1. amorphous Al3O3N, reaction Al-O + HCl → Al-Cl + H-O of one molecule with one Al-O bond, at one 1.7 Å bond picked for a low product, with the attacked Al bonded to 4 O, and the leaving O to 2 Al at an angle of 166° to the bond, in the product: r2SCAN+rVV10 (remark: a learned potential made the glass; other bonds change too; the molecule falls apart with no barrier; the attacked bond doesn't fully break) distance from the attacked Al to the leaving O 1.89 Å, distance from the attacked Al to the molecule's Cl 2.65 Å, distance from the molecule's Cl to the transferred H 3.65 Å, distance from the leaving O to the transferred H 0.98 Å
2. gas-phase dissociative ionization e⁻ + Zr(NMe2)2 → Zr(NMe2) + NMe2⁺ (rearranged) + 2 e⁻: ωB97M-V//ωB97X-D3(BJ) (remark: not checked against measurements; a ground state's spin is unsure; spin-contaminated) thermochemical threshold energy at 0 K 9.51 eV